1. VRuFe4 [F-43m], on the lattice of TaRuFe4: PBEsol+DMFT calculated energy band gap 0.00 eV
2. Zn₂KRbAs₂ [P-3m1, trigonal], lattice parameters set to RbKZn₂P₂ values: HSE06 calculated energy band gap 1.22 eV
3. YZn2Ge [P4/mmm], +0.8% biaxial strain in the (001) plane: MN12-SX calculated energy band gap 0.00 eV
4. HfPtAl [P63/mmc]: WC calculated energy band gap 0.00 eV
5. RbK₃Cl₄F₄ [Amm2, orthorhombic]: PBEsol calculated energy band gap 2.83 eV
6. PdSeO4 [C2/c], +3.6% uniaxial strain along [100], other dimensions held: HSE06 calculated energy band gap 3.28 eV
7. BiSbTe2Br2 [Pm]: LDA calculated energy band gap 0.89 eV
8. Sr2PbSnO6 [P21/c]: optB86b-vdW calculated energy band gap 1.25 eV
9. NiBa₃O₄ [R-3c, rhombohedral], uniaxial strain ε = -1.2% along [11-20]: HSE06 calculated energy band gap 3.52 eV
10. HgKRbP [P6₃mc, hexagonal]: r2SCAN calculated energy band gap 0.00 eV
11. SnTi₄CdC₂ [P-6m2, hexagonal]: PBEsol calculated energy band gap 0.00 eV
12. Zn₂HgTe₃ [P3m1, trigonal], applied [1-100]–[11-20] shear of +3.6%: HSE06 calculated energy band gap 0.98 eV